Computed values

the Ba3Hf2O7 member of the Ruddlesden-Popper homologous series ((001) film at 0% biaxial strain, space group I4/mmm, the ideal Ruddlesden-Popper cell's axes a ≤ b) was studied in PBEsol on r²SCAN+rVV10 geometries (remark: not checked against measurements), where its mean Born effective charge of O along a equals -2.78 e, its mean Born effective charge of O along b equals -2.78 e and its mean Born effective charge of O along c equals -2.78 e.
vacancy-containing CaTiO3 perovskite (1 Ti-site and 2 O-site vacancies in 8 formula units) (lowest arrangement found, stress-free, space group P1, pseudocubic axes a ≤ b ≤ c) was studied in PBEsol on r²SCAN+rVV10 geometries (remark: not checked against measurements), where its mean Born effective charge of O along a equals -2.74 e, its mean Born effective charge of O along b equals -2.77 e and its mean Born effective charge of O along c equals -2.78 e.
Within PBEsol on r²SCAN+rVV10 geometries, perovskite-phase LaScO3 ((111) film at 0% biaxial strain, space group Pnma, pseudocubic axes a ≤ b ≤ c) (remark: not checked against measurements; functionals give different space groups) is found to have a mean Born effective charge of O along a of -2.67 e, a mean Born effective charge of O along b of -2.79 e and a mean Born effective charge of O along c of -2.79 e.
perovskite-phase SrSnO3 ((110) film at 0% biaxial strain, space group Pnma, pseudocubic axes a ≤ b) was studied in PBEsol on r²SCAN+rVV10 geometries (remark: not checked against measurements; functionals give different space groups), where its mean Born effective charge of O along a equals -2.26 e, its mean Born effective charge of O along b equals -2.28 e and its mean Born effective charge of O along c equals -2.27 e.
Within PBEsol on r²SCAN+rVV10 geometries, tellurium-alloyed rutile TiO2 containing 1 Te in place of Ti per 16 formula units (stress-free, space group Fmm2, the ideal rutile cell's axes a ≤ b) (remark: not checked against measurements; its symmetry isn't settled) is found to have a mean Born effective charge of O along a of -3.14 e, a mean Born effective charge of O along b of -3.14 e and a mean Born effective charge of O along c of -3.81 e.
Within PBEsol on r²SCAN+rVV10 geometries, perovskite-phase BaSnO3 ((001) film at -2% biaxial strain, space group I4/mcm, pseudocubic axes a ≤ b) (remark: not checked against measurements) is found to have a mean Born effective charge of O along a of -2.39 e, a mean Born effective charge of O along b of -2.39 e and a mean Born effective charge of O along c of -2.42 e.
perovskite CaTiO3 with 1 Y for Ti and 1 Ta for Ti in 8 formula units (lowest arrangement found, stress-free, space group P1, pseudocubic axes a ≤ b ≤ c) was studied in PBEsol on r²SCAN+rVV10 geometries (remark: not checked against measurements), where its mean Born effective charge of O along a equals -2.91 e, its mean Born effective charge of O along b equals -2.91 e and its mean Born effective charge of O along c equals -2.79 e.
perovskite LaAlO3 ((001) film at -1% biaxial strain, space group I4/mcm, pseudocubic axes a ≤ b) was studied in PBEsol on r²SCAN+rVV10 geometries (remark: not checked against measurements), where its mean Born effective charge of O along a equals -2.43 e, its mean Born effective charge of O along b equals -2.43 e and its mean Born effective charge of O along c equals -2.50 e.
a rutile cell of 8 TiO2 formula units with 4 Ti replaced with In and 2 O atoms removed (lowest arrangement found, stress-free, space group Imma, the ideal rutile cell's axes a ≤ b) was studied in PBEsol on r²SCAN+rVV10 geometries (remark: not checked against measurements; the rutile cell is probably only metastable), where its mean Born effective charge of O along a equals -2.25 e, its mean Born effective charge of O along b equals -2.25 e and its mean Born effective charge of O along c equals -2.57 e.
perovskite-phase BaZrO3 (stress-free, space group I4/mcm, pseudocubic axes a ≤ b ≤ c) was studied in PBEsol on r²SCAN+rVV10 geometries (remark: not checked against measurements; its symmetry isn't settled), where its mean Born effective charge of O along a equals -2.95 e, its mean Born effective charge of O along b equals -2.95 e and its mean Born effective charge of O along c equals -2.96 e.
Within PBEsol on r²SCAN+rVV10 geometries, Ga-doped rutile TiO2 with 2 Ga replacing Ti and 1 O vacancy per 8 formula units (lowest arrangement found, stress-free, space group P1, the ideal rutile cell's axes a ≤ b) (remark: not checked against measurements) is found to have a mean Born effective charge of O along a of -2.75 e, a mean Born effective charge of O along b of -2.75 e and a mean Born effective charge of O along c of -3.19 e.
perovskite SrTiO3 with 1 La for Sr and 1 Al for Ti in 4 formula units (lowest arrangement found, stress-free, space group P2, pseudocubic axes a ≤ b ≤ c) was studied in PBEsol on r²SCAN+rVV10 geometries (remark: not checked against measurements), where its mean Born effective charge of O along a equals -2.97 e, its mean Born effective charge of O along b equals -2.90 e and its mean Born effective charge of O along c equals -2.97 e.